Compound, Space group, System, Method, Result
Sc2In2GaN5, C2/m, "(100) surface, 18.4 Å film", r²SCAN+SOC, surface energy 2.77 J/m²
NiCu2Zn3 (10-10), No. 164, 3.5 Å film, PET-OMat-S (machine-learned potential), surface energy 1.28 J/m²
Y8CSe3S4, R-3m, "Lu substituting for Y (next to 3 S and 3 Se), 1 in 16", r²SCAN, density of states within about 0.4 eV of the Fermi level 0.333 states/eV per atom
Mg2TiPd9, P4/mmm, "neutral Ti-on-Pd antisite (site 1 of 4), 48-atom cell", TM, density of states within about 0.4 eV of the Fermi level 0.744 states/eV per atom
SrSn2Se3, No. 26, -, MS1, hole mass (harmonic mean over directions) 0.257 m_e
Ir3Ge, No. 140, -, PBEsol, elastic constant C33 499.6 GPa; elastic constant C44 112.6 GPa; Poisson's ratio (Hill average) 0.324; longitudinal speed of sound in a polycrystal 5.006 km/s; transverse speed of sound in a polycrystal 2.555 km/s; elastic Debye temperature 352.6 K
Li2BaSiSSe3, Cm, "Sb substituting for Se (site 1 of 2), 1 in 12", revTPSS, net spin moment of the cell 1 μB; largest spin moment on one atom 0.266 μB
TiPd4Al3 (11-20), No. 166, 4.3 Å film, r²SCAN+SOC, density of states within about 0.2 eV of the Fermi level 0.689 states/eV per atom
LaRu2Sb2 (1 0 1), No. 139, 4.1 Å film, N12, work function 4.08 eV
Nb3Ru, No. 223, "vanadium at the Nb position, 1 in 24", PBEsol, density of states within about 0.4 eV of the Fermi level 0.778 states/eV per atom
MoWO4F4, No. 12, -, r²SCAN+rVV10, density 5.614 g/cm³; mean distance to the nearest neighbour 1.791 Å; lattice constant a 17.34 Å; lattice constant b 5.470 Å; lattice constant c 5.524 Å; β of the conventional cell 108.6 °
Zr4RhGa, I422, "(100) surface, 13.3 Å film", HSE12, work function 3.34 eV